With PBE, we obtain for the (110) surface of WCu [P4/mmm] (11.2 Å film) a mean nearest-neighbor separation of 2.589 Å, a height difference between the highest and lowest nuclei in the film of 9.254 Å and a min. internuclear distance of 2.549 Å.
With WC, we obtain for Mg3Al2S6 [Pnnm] a calculated electronic band gap of 3.28 eV.
Calculations on a sheet of Nb3S3Te2Se with PBEsol yield a mean nearest-neighbor separation of 2.540 Å, a vertical height h between the lowest and highest atoms of 3.470 Å, a lattice parameter a of 5.928 Å, an average bond length from Se to its 3 closest atoms of 2.594 Å and an average bond length from Te to its 3 closest atoms of 2.803 Å.
With HSE06@PBE, we obtain for the Ga3P2As (11-20) surface [P3m1, trigonal] (5.8 Å film) a calculated electronic band gap of 0.90 eV.
Calculations on Mg substituting for Al (site 1 of 2) in InAl2As3 [P3m1] (under -1% of biaxial strain in the (0001) plane ({111} on the underlying cubic axes), 1 in 8) with PBE yield a ΔE_sub of 0.49 eV.
Calculations on SbTaSe4 [Cm, monoclinic] with PBE+D3(BJ) yield an average interlayer distance d of 6.148 Å.
Calculations on neutral Sn_Ge (next to 2 Ge, 1 Si and 1 Sn) in Sn3Ge4Si3 [P1, triclinic] (30-atom cell) with r2SCAN0 yield a calculated maximum bandgap in the neighbourhood of the Fermi energy of 1.534 eV and a calculated ε(lowest unoccupied) − ε(highest occupied) of 1.534 eV.
With PBEsol, we obtain for neutral V_Sc (site 2 of 2) in AlGaSc2O6 [R3, rhombohedral] (40-atom cell, from the pure elements) a defect formation energy of 12.79 eV.
Calculations on ZrGe [Pnma] with AM05 (remark: doubtful) yield an average DOS within approximately ±0.2 eV of the Fermi level of 0.226 states/eV per atom.
Calculations on neutral V_Ti (next to 3 Ge and 7 Si) in Ti2GeSi3 [C2, monoclinic] (36-atom cell, from the pure elements) with r²SCAN (remark: doubtful: it includes the strain energy of another functional's geometry) yield a defect formation energy of 3.88 eV.
Calculations on a two-dimensional (2D) nanosheet of 2H-WSSe [P6_3mc, hexagonal] (3 layers) with PBE (remark: doubtful) yield an electron affinity χ of 5.20 eV.
Calculations on LaYSiGeO7 [P1, triclinic] with MACE-MPA-0 (machine-learned potential) yield a VRH shear modulus G of 39.01 GPa, a Hill-averaged Young's modulus of 104.8 GPa, a highest Gamma-point phonon wavenumber of the calculated cell of 890.3 cm-1 and a mixing energy relative to YLaSi2O7 and YLaGe2O7 in the C2 structure of 4.768 meV/atom.
In the lab, PbTe (Fm-3m) shows an ionisation energy of 5 eV (sum of gap and electron affinity). Calculations on the (001) surface of rock-salt PbTe [Fm-3m] (13.1 Å film) with PBEsol yield an ionization energy of 4.28 eV.
Experimentally, Ga2Te3 (α, F-43m) has a formation enthalpy of -239 kJ/mol, or -0.495 eV/atom. Calculations on gallium(III) telluride [Cc, monoclinic] with LDA yield a formation energy per atom of -0.27 eV atom⁻¹.
Calculations on SiGe3 [Cmcm] with GFN1-xTB (tight binding) yield a cell volume per atom of 23.7 Å³/atom.
With PBEsol, we obtain for N_C in rock-salt tantalum carbide (1 in 16) an average DOS within approximately ±0.4 eV of the Fermi level of 0.295 states/eV per atom.